F-43m SiGe host with antimony incorporated at 3.12% of the silicon lattice positions (7.3×10²⁰ cm⁻³), periodically doped ordered alloy, neutral impurities, r2SCAN cell parameters from before doping, excluding SOC
functional: HSE06 on r2SCAN geometries
remark: not checked against measurements
EF relative to the CB edge: 0.236 eV

InGaZnO4 (R3m) doped with zirconium to 4.9×10²⁰ atoms/cm³ (4% of the gallium sites), gallium and zinc occupying different crystal layers, neutral dopant superlattice, r2SCAN cell parameters of the undoped host, SOC excluded
functional: r2SCAN
remark: not checked against measurements
EF relative to the CB edge: 0.771 eV

N-substituted 3C-SiC (F-43m, 1.56% of the C sublattice, dopant concentration 7.6×10²⁰ cm⁻³), neutral dopants on a regular lattice, r2SCAN cell of the dopant-free crystal, SOC off
functional: LAK on r2SCAN geometries
remark: not checked against measurements
EF relative to the CB edge: 0.400 eV

R3m-phase InGaZnO4 doped on the In site at Si/(Si + In) = 11.1 at.% (1.4×10²¹ Si atoms/cm³), gallium and zinc occupying different crystal layers, neutral dopant superlattice, r2SCAN cell parameters of the undoped host, SOC excluded
functional: TASK on r2SCAN geometries
remark: not checked against measurements
Fermi level relative to the conduction band minimum of the undoped host at the same electron concentration with a jellium background: 1.262 eV

F-43m InP host with sulfur incorporated at 3.7% of the phosphorus lattice positions (7.3×10²⁰ cm⁻³), non-SOC calculation, ordered array of charge-neutral dopants, undoped r2SCAN+rVV10 cell parameters
functional: r2SCAN
remark: not checked against measurements; the sampled k-points may miss some valleys
Fermi level relative to the conduction band minimum of the undoped host at the same electron concentration with a jellium background: 0.945 eV

R3m-phase InGaZnO4 doped on the Ga site at Hf/(Hf + Ga) = 25 at.% (3.1×10²¹ Hf atoms/cm³), gallium and zinc occupying different crystal layers, neutral dopant superlattice, r2SCAN cell parameters of the undoped host, SOC excluded
functional: LAK on r2SCAN geometries
remark: not checked against measurements; the Fermi level is uncertain
EF relative to the CB edge: 1.888 eV

ZnO (space group P63mc) with 2.08% H occupancy of the O sites (8.8×10²⁰ H atoms per cm³), periodic doping, neutral charge state, lattice vectors held at pristine r2SCAN values, 3m symmetry at the dopant, SOC off
functional: r2SCAN
remark: not checked against measurements; another form is close in energy, and other methods may prefer it
Fermi level relative to the conduction band minimum of the undoped host at the same electron concentration with a jellium background: 1.064 eV

4H-SiC (space group P6₃mc) with 0.781% of the C atoms replaced by As (3.8×10²⁰ cm⁻³), ordered neutral h-site dopants, 4 Si neighbors, undoped-host lattice (r2SCAN), site sym. 3m, w/o SOC
functional: TASK on r2SCAN geometries
remark: not checked against measurements; another form is close in energy, and other methods may prefer it
Fermi level relative to the conduction band minimum of the undoped host at the same electron concentration with a jellium background: 0.246 eV

C2/m β-Ga2O3 with 4.17% W-for-Ga substitution (1.6×10²¹ dopants per cm³), neutral dopant in a periodic supercell, site coordinated by 6 O, undoped r2SCAN lattice parameters, Cs site symmetry, without SOC
functional: LAK on r2SCAN geometries
remark: not checked against measurements; dopant states pin the Fermi level, so the carrier count is an estimate
EF relative to the CB edge: 0.230 eV

InGaZnO4 (R3m) doped with niobium to 7.7×10²⁰ atoms/cm³ (6.25% of the gallium sites), gallium and zinc occupying different crystal layers, neutral dopant superlattice, r2SCAN cell parameters of the undoped host, site symmetry m (Cs), SOC excluded
functional: LAK on r2SCAN geometries
remark: not checked against measurements; another form is close in energy, and other methods may prefer it
Fermi level relative to the conduction band minimum of the undoped host at the same electron concentration with a jellium background: 0.973 eV

ZnO:Al (P63mc, [Al] = 2.6×10²¹ cm⁻³, 6.25% of Zn sites), neutral dopants on a regular lattice, r2SCAN cell of the dopant-free crystal, SOC off
functional: r2SCAN
remark: not checked against measurements
Fermi level relative to the conduction band minimum of the undoped host at the same electron concentration with a jellium background: 1.785 eV

InGaZnO4 (R3m) doped with fluorine to 7.7×10²⁰ atoms/cm³ (1.56% of the oxygen sites), crystal with Ga and Zn in separate layers, periodic array of neutral dopants, site beside 1 Ga and 3 Zn, at the undoped r2SCAN lattice, site symmetry 3m, no spin-orbit coupling
functional: LAK on r2SCAN geometries
remark: not checked against measurements; another form is close in energy, and other methods may prefer it
EF relative to the CB edge: 0.965 eV